DFT results

Q: What does HSE06 hybrid DFT give for the (1 0 1) surface of PdS (palladium(II) sulfide) [#131] (12.1 Å thin film)?
A: The VBM depth below vacuum is 6.1 eV.